{"compound": "amorphous Si₃N₄, surface groups: 4.3 NH₂/nm² + 4.3 NH/nm²", "system": "reaction [C2H3O2]* + MoCl5 → Cl* + [C2H3O2]MoCl4 at a full inhibitor layer of acetic acid (bound by AcOH + NH2* → C2H3O2* + NH3; 4.3 per nm²), in-plane cell area 1.16 nm², pressure of the gas 10 Pa", "method": "transition-state theory on HSE06-D3(BJ)//r2SCAN+rVV10", "remark": "not checked against measurements; an unconfirmed saddle; its edge-sharing tetrahedra may be unusually reactive; one patch of a glass that a learned potential made; the slab has a lower form; with estimated vibrations", "log10 of the net rate per site in s⁻¹ at 250 °C, ignoring competing reactions": -15.2, "log10 of the net rate per site in s⁻¹ at 400 °C, ignoring competing reactions": -12.3, "log10 of the net rate per site in s⁻¹ at 550 °C, ignoring competing reactions": -10.4}
{"compound": "a-Al₂O₃ with a surface OH coverage of 7.2 per nm²", "system": "reaction O-H* + Mo(NMe2)4 → O-Mo(NMe2)3* + HNMe2 (Mo(NMe2)4 = tetrakis(dimethylamido)molybdenum) at a full inhibitor layer of (dimethylamino)trimethylsilane (bound by SiMe3(NMe2) + H* → SiC3H9* + C2H7N; 2.7 per nm²), less one molecule per cell,, in-plane cell area 1.11 nm², pressure of the gas 10 Pa", "method": "transition-state theory on HSE06-D3(BJ)//r2SCAN+rVV10", "remark": "not checked against measurements; its electronic state is in doubt; one patch of a glass that a learned potential made; the slab has a lower form; with estimated vibrations", "log10 of the net rate per site in s⁻¹ at 150 °C, ignoring competing reactions": -6.8, "log10 of the net rate per site in s⁻¹ at 250 °C, ignoring competing reactions": -6.4, "log10 of the net rate per site in s⁻¹ at 350 °C, ignoring competing reactions": -6.1}
{"compound": "a-HfO₂ with a surface OH coverage of 6.7 per nm²", "system": "reaction O-H* + MoO2Cl2 → O-MoO2Cl* + HCl, in-plane cell area 1.19 nm², pressure of the gas 10 Pa", "method": "transition-state theory on optB88-vdW//r2SCAN+rVV10", "remark": "r2SCAN+rVV10 missed its lab check on sticking probabilities; a lower path may exist; one patch of a glass that a learned potential made; with estimated vibrations", "log10 of the net rate per site in s⁻¹ at 150 °C, ignoring competing reactions": 4.2, "log10 of the net rate per site in s⁻¹ at 250 °C, ignoring competing reactions": 4.2, "log10 of the net rate per site in s⁻¹ at 350 °C, ignoring competing reactions": 4.2, "log10 of the net rate per site in s⁻¹ at 450 °C, ignoring competing reactions": 4.1}
{"compound": "dried amorphous SiO2, with strained, exposed Si and 1.4 free OH per nm²", "system": "reaction PCl3 → PCl2* + Cl* (opening one of the surface's Si-O bonds), 1.45 nm² cell, gas at 10 Pa", "method": "transition-state theory on optB88-vdW//r2SCAN+rVV10", "remark": "r2SCAN+rVV10 missed its lab check on sticking probabilities; one patch of a glass that a learned potential made; the product can fall back, so it assumes a further step that takes 1 s; the slab has a lower form", "log10 of the net rate per site in s⁻¹ at 150 °C, ignoring competing reactions": 0.2, "log10 of the net rate per site in s⁻¹ at 250 °C, ignoring competing reactions": 0.0, "log10 of the net rate per site in s⁻¹ at 350 °C, ignoring competing reactions": -1.5, "log10 of the net rate per site in s⁻¹ at 450 °C, ignoring competing reactions": -3.2}
{"compound": "clean W(110) surface", "system": "reaction [C2H6N]* + HfCpCl3 → Cl* + [C2H6N]Hf(C5H5)Cl2 (HfCpCl3 = trichloro(cyclopentadienyl)hafnium) at a full inhibitor layer of bis(dimethylamino)dimethylsilane (bound by SiMe2(NMe2)2 → SiC4H12N* + C2H6N*; 1.3 per nm²), in-plane cell area 1.48 nm², pressure of the gas 10 Pa", "method": "transition-state theory on r2SCAN+rVV10", "remark": "not checked against measurements; a higher saddle may lie on the way; from a constrained structure, not a true saddle; the separated products may be too high; the top may be a constrained point on the way into the layer; with estimated vibrations", "log10 of the net rate per site in s⁻¹ at 150 °C, ignoring competing reactions": -18.7, "log10 of the net rate per site in s⁻¹ at 250 °C, ignoring competing reactions": -15.5, "log10 of the net rate per site in s⁻¹ at 350 °C, ignoring competing reactions": -13.3}
{"compound": "native copper oxide modeled as Cu₂O(100) with 5.6 bridging OH nm⁻²", "system": "reaction O-[C4H12NSi]* + Ru(EtCp)2 → O-Ru(EtCp)* + [C4H12NSi]EtCp (Ru(EtCp)2 = bis(ethylcyclopentadienyl)ruthenium) at a full inhibitor layer of bis(dimethylamino)dimethylsilane (bound by SiMe2(NMe2)2 + H* → SiC4H12N* + C2H7N; 1.4 per nm²), less one molecule per cell,, in-plane cell area 1.43 nm², pressure of the gas 10 Pa", "method": "transition-state theory on rev-vdW-DF2//r2SCAN+rVV10", "remark": "not checked against measurements; from a constrained structure, not a true saddle; the final products' energy is unknown; with estimated vibrations", "log10 of the net rate per site in s⁻¹ at 150 °C, ignoring competing reactions": -43.3, "log10 of the net rate per site in s⁻¹ at 250 °C, ignoring competing reactions": -35.2, "log10 of the net rate per site in s⁻¹ at 350 °C, ignoring competing reactions": -29.7}
{"compound": "clean Cu(111) surface", "system": "reaction Hf(NMe2)4 → C8H23HfN4* + H* (by C-H scission; Hf(NMe2)4 = tetrakis(dimethylamido)hafnium) at a full inhibitor layer of (dimethylamino)dimethyl(octyl)silane (bound by SiMe2(nOct)(NMe2) → SiC12H28N* + ½ H2; 1.3 per nm²), in-plane cell area 1.48 nm², pressure of the gas 10 Pa", "method": "transition-state theory on optB88-vdW//r2SCAN+rVV10", "remark": "not checked against measurements; an unconfirmed saddle; assumes that the H is carried off; the inhibitors move aside, over an unknown barrier; with estimated vibrations", "log10 of the net rate per site in s⁻¹ at 150 °C, ignoring competing reactions": -12.3, "log10 of the net rate per site in s⁻¹ at 250 °C, ignoring competing reactions": -10.9, "log10 of the net rate per site in s⁻¹ at 350 °C, ignoring competing reactions": -9.9}
{"compound": "a-TiO₂ with a surface OH coverage of 4.1 per nm²", "system": "reaction O-[C3H9Si]* + MoCl5 → O-MoCl4* + [C3H9Si]Cl at a full inhibitor layer of (dimethylamino)trimethylsilane (bound by SiMe3(NMe2) + H* → SiC3H9* + C2H7N; 3.4 per nm²), less one molecule per cell,, in-plane cell area 1.46 nm², pressure of the gas 10 Pa", "method": "transition-state theory on r2SCAN+rVV10", "remark": "not checked against measurements; from a constrained structure, not a true saddle; one patch of a glass that a learned potential made; the separated products may be too high; the true top may be higher; with estimated vibrations", "log10 of the net rate per site in s⁻¹ at 250 °C, ignoring competing reactions": 4.1, "log10 of the net rate per site in s⁻¹ at 400 °C, ignoring competing reactions": 3.9, "log10 of the net rate per site in s⁻¹ at 550 °C, ignoring competing reactions": 3.2}
{"compound": "clean Ru(0001) surface", "system": "reaction Ti(NMe2)4 → C8H23N4Ti* + H* (by C-H scission; Ti(NMe2)4 = tetrakis(dimethylamido)titanium) at a full inhibitor layer of acetylacetone (enol) (bound by Hacac → C5H7O2* + ½ H2; 2.5 per nm²), in-plane cell area 1.57 nm², pressure of the gas 10 Pa", "method": "transition-state theory on r2SCAN+rVV10", "remark": "not checked against measurements; a product has no bond to the surface, and might desorb; assumes that the H is carried off; the inhibitors move aside, over an unknown barrier; with estimated vibrations", "log10 of the net rate per site in s⁻¹ at 150 °C, ignoring competing reactions": -12.1, "log10 of the net rate per site in s⁻¹ at 250 °C, ignoring competing reactions": -11.1, "log10 of the net rate per site in s⁻¹ at 350 °C, ignoring competing reactions": -10.4}
{"compound": "clean Mo(110) surface", "system": "reaction MoO2(acac)2 → C10H13MoO6* + H* (by C-H scission; MoO2(acac)2 = bis(acetylacetonato)dioxomolybdenum) at a full inhibitor layer of acetic acid (bound by AcOH → C2H3O* + O* + ½ H2; 3.9 per nm²), less one molecule per cell,, in-plane cell area 1.54 nm², pressure of the gas 10 Pa", "method": "transition-state theory on optB88-vdW//r2SCAN+rVV10", "remark": "not checked against measurements; assumes that the H is carried off; no path to this product was searched; with estimated vibrations", "log10 of the net rate per site in s⁻¹ at 150 °C, ignoring competing reactions": 0.4, "log10 of the net rate per site in s⁻¹ at 250 °C, ignoring competing reactions": 2.8, "log10 of the net rate per site in s⁻¹ at 350 °C, ignoring competing reactions": 3.9}
{"compound": "bare C54-phase TiSi₂(001)", "system": "reaction Hf(NMe2)4 → Hf(NMe2)3* + NMe2* (Hf(NMe2)4 = tetrakis(dimethylamido)hafnium) at a full inhibitor layer of acetic acid (bound by AcOH → C2H3O2* + H*; 3.2 per nm²), less one molecule per cell,, in-plane cell area 1.57 nm², pressure of the gas 10 Pa", "method": "transition-state theory on optB88-vdW//r2SCAN+rVV10", "remark": "not checked against measurements; no saddle was found; other bonds change too; the product can fall back, so it assumes a further step that takes 1 s; the products lie above the transition state; the slab has a lower form; with estimated vibrations", "log10 of the net rate per site in s⁻¹ at 150 °C, ignoring competing reactions": -19.3, "log10 of the net rate per site in s⁻¹ at 250 °C, ignoring competing reactions": -18.7, "log10 of the net rate per site in s⁻¹ at 350 °C, ignoring competing reactions": -18.7}
{"compound": "wurtzite CoO(0001) with 5.7 bridging OH per nm² (a model of cobalt's native oxide)", "system": "reaction C6H6N* + H* → aniline at a full inhibitor layer of aniline (bound by aniline + OH* → C6H6N* + H2O; 3.6 per nm²), 1.40 nm² cell", "method": "transition-state theory on rev-vdW-DF2//r2SCAN+rVV10", "remark": "r2SCAN+rVV10 missed its lab check on layers' densities and losses; a lower path may exist; other bonds change too; this method nearly closes the oxide's gap", "log10 of the net rate per site in s⁻¹ at 150 °C, ignoring competing reactions": 3.5, "log10 of the net rate per site in s⁻¹ at 250 °C, ignoring competing reactions": 6.0, "log10 of the net rate per site in s⁻¹ at 350 °C, ignoring competing reactions": 7.3, "log10 of the net rate per site in s⁻¹ at 450 °C, ignoring competing reactions": 8.1}
{"compound": "native oxide of tungsten, modeled as amorphous WO₃ with 4.1 OH per nm²", "system": "reaction Ru(cymene)(chd) → Ru(cymene)* + chd (Ru(cymene)(chd) = (1,3-cyclohexadiene)(p-cymene)ruthenium), in-plane cell area 1.46 nm², pressure of the gas 10 Pa", "method": "transition-state theory on rev-vdW-DF2//r2SCAN+rVV10", "remark": "this method missed its lab check on sticking probabilities; a lower path may exist; an electron probably moves on adsorption; an upper limit; from a constrained structure, not a true saddle; one patch of a glass that a learned potential made; the adsorbed molecule is an ion; with estimated vibrations", "log10 of the net rate per site in s⁻¹ at 150 °C, ignoring competing reactions": -12.1, "log10 of the net rate per site in s⁻¹ at 250 °C, ignoring competing reactions": -10.0, "log10 of the net rate per site in s⁻¹ at 350 °C, ignoring competing reactions": -8.6, "log10 of the net rate per site in s⁻¹ at 450 °C, ignoring competing reactions": -7.5}
{"compound": "clean (100) surface of TiN", "system": "reaction MoCl5 → MoCl4* + Cl* at a full inhibitor layer of trimethoxy(phenyl)silane (bound by SiPh(OMe)3 → SiC8H11O2* + CH3O*; 1.1 per nm²), in-plane cell area 1.78 nm², pressure of the gas 10 Pa", "method": "transition-state theory on r2SCAN+rVV10", "remark": "not checked against measurements; its electronic state is in doubt; the product can fall back, so it assumes a further step that takes 1 s; with estimated vibrations", "log10 of the net rate per site in s⁻¹ at 250 °C, ignoring competing reactions": -4.5, "log10 of the net rate per site in s⁻¹ at 400 °C, ignoring competing reactions": -3.4, "log10 of the net rate per site in s⁻¹ at 550 °C, ignoring competing reactions": -2.7}
{"compound": "H-terminated Si(100)-(2×1), one H per surface dimer atom", "system": "reaction Si-H* + Si3H8 → Si-SiH2(SiH3)* + SiH4, in-plane cell area 1.18 nm², pressure of the gas 10 Pa", "method": "transition-state theory on HSE06-D3(BJ)//r2SCAN+rVV10", "remark": "r2SCAN+rVV10 missed its lab check on sticking probabilities; with estimated vibrations", "log10 of the net rate per site in s⁻¹ at 150 °C, ignoring competing reactions": -19.8, "log10 of the net rate per site in s⁻¹ at 250 °C, ignoring competing reactions": -16.2, "log10 of the net rate per site in s⁻¹ at 350 °C, ignoring competing reactions": -13.7, "log10 of the net rate per site in s⁻¹ at 450 °C, ignoring competing reactions": -11.9}
{"compound": "NH₂/OH/NH-terminated amorphous Si₂N₂O (1.7, 3.4 and 3.4 groups/nm², respectively)", "system": "reaction O-H* + GeCl4 → O-GeCl3* + HCl, in-plane cell area 1.18 nm², pressure of the gas 10 Pa", "method": "transition-state theory on rev-vdW-DF2//r2SCAN+rVV10", "remark": "this method missed its lab check on sticking probabilities; includes a surface proton's move; its edge-sharing tetrahedra may be unusually reactive; one patch of a glass that a learned potential made; the adsorbed by-product has given its proton to another atom; the slab has a lower form; with estimated vibrations", "log10 of the net rate per site in s⁻¹ at 150 °C, ignoring competing reactions": -2.1, "log10 of the net rate per site in s⁻¹ at 250 °C, ignoring competing reactions": -1.9, "log10 of the net rate per site in s⁻¹ at 350 °C, ignoring competing reactions": -1.8, "log10 of the net rate per site in s⁻¹ at 450 °C, ignoring competing reactions": -1.6}